HSE06 gives Rb2LiLuSb2 (No. 72) a theoretical band gap of 1.72 eV.